Calculated properties

r²SCAN predicts that Si in place of Al at the Σ = 7 (321) symmetric tilt grain boundary (tilt axis [-111]) in CsCl-type NiAl (Al-site substitution, d = 0.5 Å from the GB plane, GB area per solute 0.92 nm²) (remark: not checked against measurements) has an E_seg relative to a substitutional site in bulk NiAl (negative if bound) of -0.21 eV.